Simulation summary

Q: What does r2SCAN give for MgCu2-type ScNi2?
A: The density of states within about 0.2 eV of the Fermi energy is 0.685 states/eV per atom.

Experimentally, UAsSe (P4/nmm) has an ordered moment of 1.36 μB (for U, neutron diffraction).
Task: estimate the MVS result for UAsSe in P4/nmm.
Answer: density of states within about 0.2 eV of the Fermi energy 0.600 states/eV per atom, spin polarisation in the vicinity of the Fermi level 80.52 % and maximum local spin moment 2.626 μ_B